DFT results

With PBEsol+U+V (U and V by linear response), we obtain for In2ScCu6Lu3O12 (C2/m) (element: Cu) a fundamental gap from Hubbard-corrected PBEsol (PBEsol+U+V) of 1.22 eV. With DFT-r2SCAN, we obtain for Tc2WNb (Fm-3m) a shear elastic modulus of 127 GPa and a Young's modulus of elasticity of 333 GPa. Calculations on Nb4TaTi2 (R-3m) with DFT-r2SCAN yield an atomic volume of 17.8 Å³/atom. Calculations on Ag2HgSiTe4 (I-4) (temperature: 300, bands: hse06, carriers: electrons, doping: 19) with strained cells' stresses (r²SCAN) yield a longitudinal modulus M passed to AMSET of 63 GPa.